At the r²SCAN+rVV10 level, a free-standing (100) slab of polar orthorhombic (Pca21) HfO2 with 6 cation layers (polar axis c, unpassivated 1×2 cell, 1 Ce replacing Hf in a 51 Å² cell, dopants in the surface layer of cations) (remark: not checked against measurements; includes a lasting rearrangement of the host) shows an average ECN of Ce of 4.5, a mean Ce bond distance of 2.173 Å, a mean net atomic charge of Ce from Bader analysis of 2.34 e and a mean per-bond change in bond vector at large distances from the dopants of 0.01 Å.